Computed values

crystal, method, remark, result
Fm-3m Cu(111) on R-3c InF3(0001), r2SCAN+rVV10 with HSE06 band edges, this method failed a lab check: a barrier's change between two metals on one substrate, electron barrier 1.32 eV; hole barrier 5.12 eV
Co(0001) on CaMoO4(001) (scheelite structure), r2SCAN+rVV10 with HSE06 band edges, -, electron barrier 0.703 eV
monolayer ZrSe2 on Re(10-10), r2SCAN+rVV10 with HSE06 band edges, "the sheet didn't stay whole; this method failed a lab check: a barrier's change between two contacts, against spectra", electron barrier 0.470 eV; hole barrier 0.572 eV
R-3m Bi(01-15) deposited on P4/nmm BaHCl(001), r2SCAN+rVV10 with HSE06 band edges, this method failed a lab check: a barrier's change between two metals on one substrate, electron barrier 2.02 eV; hole barrier 2.41 eV
In(101)/1L-SnSe2 contact, r2SCAN+rVV10 with HSE06 band edges, "this method failed a lab check: a barrier's change between two contacts, against spectra", electron barrier 0.0416 eV; hole barrier 1.39 eV
P63/mmc Co(10-11) deposited on Amm2 KNbO3(010), r2SCAN+rVV10 with HSE06 band edges, this method failed a lab check: a barrier's change between two metals on one substrate, electron barrier -0.0336 eV; hole barrier 3.32 eV
Im-3m Fe(111) deposited on P-31m InSiTe3(0001), r2SCAN+rVV10 with HSE06 band edges, this method failed a lab check: a barrier's change between two metals on one substrate, electron barrier 0.231 eV; hole barrier 0.642 eV
Fm-3m Co2FeSi(111) deposited on I-42m Ag2BaGeS4(100), r2SCAN+rVV10 with HSE06 band edges, this method failed a lab check: a barrier's change between two metals on one substrate, electron barrier 1.08 eV; hole barrier 0.543 eV
Ru(0001) on YVO4(110) (zircon structure), r2SCAN+rVV10 with HSE06 band edges, -, electron barrier 0.594 eV
Fm-3m CoSi2(110) deposited on I-42d AgGaSe2(101), r2SCAN+rVV10 with HSE06 band edges, this method failed a lab check: a barrier's change between two metals on one substrate, electron barrier 0.381 eV; hole barrier 1.01 eV
P6/mmm YGa2(10-11) deposited on I-42d MgGeAs2(110), r2SCAN+rVV10 with HSE06 band edges, this method failed a lab check: a barrier's change between two metals on one substrate, electron barrier 0.464 eV; hole barrier 1.05 eV
a-Al0.9Nb0.1O1.6 on top of 4H-SiC, r2SCAN with hybrid band edges, a learned potential made the glass; this method failed a lab check: barrier for electrons, electron barrier 0.729 eV
Immm Nb3B4(001) deposited on Pnma SnSe(100), r2SCAN+rVV10 with HSE06 band edges, this method failed a lab check: a barrier's change between two metals on one substrate, electron barrier -0.272 eV; hole barrier 1.25 eV
Pnma Co2Si(100) deposited on Pnna GeAsSe(001), r2SCAN+rVV10 with HSE06 band edges, this method failed a lab check: a barrier's change between two metals on one substrate, electron barrier 1.23 eV; hole barrier 1.05 eV
Pm-3m HoHg(100) deposited on P4/nmm WO3(001), r2SCAN+rVV10 with HSE06 band edges, this method failed a lab check: a barrier's change between two metals on one substrate; 4f levels left out, electron barrier -1.03 eV; hole barrier 2.70 eV
RhGe in contact with ZnS(110), r2SCAN with HSE06 band edges, this method failed a lab check: a barrier's change between two contacts on one III–V crystal; this method failed a lab check: a barrier's change between two nitrides or other such compounds on Si or Ge, electron barrier 1.57 eV; hole barrier 1.79 eV